Calculated properties

Task: estimate the GGA-PBEsol result for Cu3AsS4 [P-43m] (at 0.5 GPa).
Answer: wavenumber of the lowest-lying optical phonon at the Brillouin zone centre (negative if imaginary) 79.92 cm-1

Q: What does WC give for zinc-blende MgSe [F-43m] (+2.4% biaxial strain in the (001) plane, other dimensions held)?
A: The energy relative to the unstrained structure is 9.606 meV/atom and the half-trace of the in-plane stress tensor (compression negative) is 2.286 GPa.